Simulation summary

[r²SCAN] CdSn₃O₄ in Amm2 (remark: doubtful: it includes the strain energy of another functional's geometry): formation energy = -1.31 eV per atom
[PET-OMat-S (machine-learned potential)] Zr2NbN3 in P-3m1: formation energy = -1.53 eV per atom
[PET-OMat-S (machine-learned potential)] GaAlNP in P3m1: formation energy = -0.48 eV per atom
[LDA] Zr2TiSi3O12 in P2: formation energy = -3.19 eV per atom
[PET-OMAD-S (machine-learned potential)] InAl₂N₃ in Cm: formation energy = -0.96 eV per atom
[PBEsol] Fe₃NiB₂ in Fmm2: formation energy = -0.34 eV per atom
[PBEsol] WC-type CrC: formation energy = -0.14 eV per atom
[LDA] MoVTe₄ in Pmma, nanosheet, 1L nanosheet (remark: doubtful: it includes the strain energy of another functional's geometry): formation energy = -0.15 eV per atom